{"formula": "β-Si₃N₄(0001) with NH₂ and NH coverages of 6.0 and 6.0 nm⁻²", "case": "band of the bend of CH bonded to two C and Hf (mixed with the C-C stretch of CH bonded to two C and Hf; the 3rd highest in wavenumber of 5 such; 6 modes per cell) at the reacting site after the step N-H* + Hf(MeCp)2Me(OMe) → N-Hf(MeCp)2(OMe)* + CH4, 1.5 nm² per periodic cell", "xc": "r2SCAN+rVV10", "remark": "the product may have lower forms", "band composition (share of the assigned motion) [%]": 61}
{"formula": "α-cristobalite SiO₂(101) slab bearing 4.9 single silanols (≡Si-OH) per square nanometer of surface", "case": "band of the skeletal bend at CH bonded to two C and Ru (mixed with the antisymmetric Ru-C stretch of CH bonded to two C and Ru; the lower in wavenumber of 2 such; 2 modes per cell) at the reacting site after the step O-H* + RuCp2 → O-Ru(C5H5)* + CpH, 1.6 nm² per periodic cell", "xc": "r2SCAN+rVV10", "remark": "the product may have lower forms", "band composition (share of the assigned motion) [%]": 59}
{"formula": "Si(100)-(2×1), with one H on each dimer atom", "case": "band of the antisymmetric deformation of CH3 bonded to C (2 modes per cell) at the reacting site after the step Si-H* + Hf(NEtMe)4 → Si-NEtMe* + HfH(NEtMe)3, 1.2 nm² cell", "xc": "r2SCAN+rVV10", "remark": "the product may have lower forms", "band composition (share of the assigned motion) [%]": 74}
{"formula": "hydroxylated m-HfO₂(-111) with 2.3 terminal and 2.3 bridging OH groups per nm²", "case": "band of the Hf-O stretch of O bonded to Hf and Si (mixed with the skeletal bend at Si bonded to three C and O; one mode per cell) at the reacting site after the step O-H* + SiMe3Cl → O-SiMe3* + HCl, 1.3 nm² per periodic cell", "xc": "r2SCAN+rVV10", "remark": "the product may have lower forms; less sure, as it couples to atoms that were held", "band composition (share of the assigned motion) [%]": 39}
{"formula": "hydroxylated α-Al2O3(0001), with 15.3 bridging OH per nm²", "case": "band of the rock of CH3 bonded to O (2 modes per cell) at the reacting site after the step O-H* + Hf(MeCp)2Me(OMe) → O-Hf(MeCp)2(OMe)* + CH4, 1.4 nm² cell", "xc": "r2SCAN+rVV10", "remark": "the product may have lower forms", "band composition (share of the assigned motion) [%]": 79}